DFT results

Within DFT-r2SCAN, InIr$_{2}$Sc (space group Fm$\bar{3}$m) is found to have a bulk modulus of 194 GPa.

Within r²SCAN+U, MnO$_{3}$Se (space group P$\bar{3}$1m) is found to have an energy of formation of -1.41 eV per atom. When MnO3Se (amorphous) is measured, the formation enthalpy is -165.9 kcal/mol (298 K, solution calorimetry).

Within DFT-PBE, Be$_{5}$Co (space group F$\bar{4}$3m) is found to have a bulk modulus of 150 GPa.

Pb2OF2 (space group P42/mcm) was studied in r²SCAN+rVV10, where its energy of formation equals -2.04 eV per atom.

ZrNBr (space group R-3m) was studied in DFT-PBE, where its energy of formation equals -1.65 eV per atom.

CrO$_{4}$Pb (space group P2$_{1}$/c) was studied in DFT-r2SCAN, where its energy of formation equals -1.76 eV per atom. In experiments on it, the formation enthalpy is -225.2 kcal/mol (single crystal, 298 K).

In$_{2}$MgS$_{4}$ (space group P3m1) was studied in r²SCAN+rVV10, where its computed band gap equals 0.16 eV.

CrF$_{6}$LiV (space group P4$_{2}$nm) was studied in DFT-r2SCAN, where its density equals 3.74 g/cm³, its energy above competing phases equals -8 meV/atom and its cohesive energy equals 4.80 eV/atom.

Mn$_{2}$O$_{6}$V (space group P4$_{2}$/mnm) was studied in r²SCAN+U, where its volume equals 9.5 Å³ per atom.

Pb2ReTcO6 (space group Fm-3m) was studied in DFT-r2SCAN, where its volume equals 12.7 Å³ per atom.

Within DFT-r2SCAN, Cu$_{6}$O$_{8}$Y (space group Fm$\bar{3}$m) is found to have an energy of formation of -1.25 eV per atom.

Gd$_{2}$GeO$_{6}$Zn (space group P2$_{1}$/c) was studied in DFT-r2SCAN, where its net moment equals 0.00 μB per atom.